DFT results

Formula	Symmetry	Case	Method	Remark	Result
ScTi2Ru3	P4/mmm	(110) surface, 8.7 Å film	r2SCAN+SOC	doubtful	N(E) within ~0.2 eV of E_F 0.723 states/eV per atom
Ni2ZrSc	Fm-3m, #225	(110) surface plane, 6.7-Å-thick slab	optB86b-vdW	-	N(E) within ~0.2 eV of E_F 0.825 states/eV per atom
LaN2	C2/c, #15	(010) surface plane, 4.1-Å-thick slab	optPBE-vdW	-	N(E) within ~0.2 eV of E_F 0.903 states/eV per atom
AgCuSn	F-43m	(110) surface, 10.7 Å film	optB86b-vdW	doubtful	N(E) within ~0.2 eV of E_F 0.444 states/eV per atom
Rh3Y2Si	P63/mmc, #194	(10-10) surface plane, 14.2-Å-thick slab	SG4	-	N(E) within ~0.2 eV of E_F 0.594 states/eV per atom
YIrGe	Pnma	(110) surface, 3.6 Å film	optB88-vdW	-	N(E) within ~0.2 eV of E_F 0.496 states/eV per atom
CoPt3	P4/mmm	(110) surface, 5.8 Å film	r2SCAN	-	N(E) within ~0.2 eV of E_F 1.049 states/eV per atom; spin polarization P close to the Fermi level -32.34 %; maximum local spin moment 2.313 μB
Ni2SnSb	Pbcm	(100) surface, 7.9 Å film	r2SCAN	-	N(E) within ~0.2 eV of E_F 0.654 states/eV per atom
MoTaSi	Pnma, #62	(100) surface plane, 10.2-Å-thick slab	PBEsol	-	N(E) within ~0.2 eV of E_F 0.734 states/eV per atom
β-MoTe2	-	sheet, 1L	LDA	doubtful: the average over energy may be far from the value at the Fermi level itself, and can even change the other way	N(E) within ~0.2 eV of E_F 0.228 states/eV per atom
Cu4PtCo	P-3m1, #164	(10-10) surface plane, 13.5-Å-thick slab	HSE06	-	N(E) within ~0.2 eV of E_F 0.290 states/eV per atom; spin polarization P close to the Fermi level -5.52 %; maximum local spin moment 2.229 μB
AlCuV	P4/nmm, #129	(100) surface plane, 7.6-Å-thick slab	r2SCAN	-	N(E) within ~0.2 eV of E_F 0.577 states/eV per atom
TaHfS2Se2	Cm, #8	sheet, thickness of 2 layers	HSE06+D3(BJ)	-	N(E) within ~0.2 eV of E_F 0.309 states/eV per atom
Ni5Pd4Fe4	I4/m, #87	(100) surface plane, 4.7-Å-thick slab	PBEsol	-	N(E) within ~0.2 eV of E_F 0.789 states/eV per atom; maximum local spin moment 3.161 μB
AlWO4	Cmmm, #65	(010) surface plane, 13.3-Å-thick slab	optB86b-vdW	-	N(E) within ~0.2 eV of E_F 0.359 states/eV per atom
Ti4SiC2S	P-6m2, #187	(11-20) surface plane, 6.2-Å-thick slab	HSE06	-	N(E) within ~0.2 eV of E_F 0.404 states/eV per atom
Ga2Ca3Ge2	Immm, #71	-	HSE06	-	N(E) within ~0.2 eV of E_F 0.208 states/eV per atom
NbTaN	P21/m, #11	(001) surface plane, 10.8-Å-thick slab	LDA	-	N(E) within ~0.2 eV of E_F 0.744 states/eV per atom
Ca2Rh	Fm-3m	(111) surface, 7.9 Å film	PBEsol	-	N(E) within ~0.2 eV of E_F 0.795 states/eV per atom
Ni3CaSr	P3m1, #156	(11-20) surface plane, 8.0-Å-thick slab	TASK	-	N(E) within ~0.2 eV of E_F 1.056 states/eV per atom
NbZr2	-	(100) film, around 8 Å in thickness	HSE06	-	N(E) within ~0.2 eV of E_F 0.979 states/eV per atom
Zr2Ge	I4/mmm, #139	(100) surface plane, 5.8-Å-thick slab	HSE06	-	N(E) within ~0.2 eV of E_F 0.780 states/eV per atom
Nb4O5	P42/nmc, #137	(001) surface plane, 4.8-Å-thick slab	PBEsol	-	N(E) within ~0.2 eV of E_F 0.543 states/eV per atom
Ru2LaSi2N	I4/mmm, #139	(100) surface plane, 10.2-Å-thick slab	r2SCAN+SOC	-	N(E) within ~0.2 eV of E_F 0.373 states/eV per atom
RuRh3	P4/mmm	-	SCAN+rVV10	-	N(E) within ~0.2 eV of E_F 1.144 states/eV per atom; average band velocity magnitude at E_F 5.115 10⁵ m/s
Sc3Se2S	Immm, #71	(100) surface plane, 9.4-Å-thick slab	LDA	-	N(E) within ~0.2 eV of E_F 0.736 states/eV per atom
Hg2Rb4O	C2/m, #12	(110) surface plane, 8.2-Å-thick slab	PBEsol	-	N(E) within ~0.2 eV of E_F 0.500 states/eV per atom
NiTa	P4/nmm, #129	(001) surface plane, 11.5-Å-thick slab	HSE06	-	N(E) within ~0.2 eV of E_F 0.471 states/eV per atom
Ga3InCu	P21/m, #11	(010) surface plane, 3.9-Å-thick slab	LDA	doubtful	N(E) within ~0.2 eV of E_F 0.335 states/eV per atom
Al3Pd2RhHf3	P-62m, #189	(10-10) surface plane, 6.2-Å-thick slab	r2SCAN+D3(BJ)-ATM	-	N(E) within ~0.2 eV of E_F 0.908 states/eV per atom
ScAgGe	P-6m2	(11-20) surface, 6.5 Å film	vdW-DF-cx	-	N(E) within ~0.2 eV of E_F 0.593 states/eV per atom
ScYSb2	Pmmn, #59	-	HSE06	-	N(E) within ~0.2 eV of E_F 0.093 states/eV per atom